NaZrNi [Cmcm, #63] by r2SCAN -> net magnetic moment μ 0.00 μB/atom
Gd2ZrO5 [C2/c, #15] by r2SCAN -> net magnetic moment μ 0.00 μB/atom
PtAl7W12O48 [P1, #1] by r2SCAN (remark: the magnetic order is undecided) -> net magnetic moment μ 0.01 μB/atom
Zn2TeSe [P3m1, #156] by r²SCAN+rVV10 -> net magnetic moment μ 0.00 μB/atom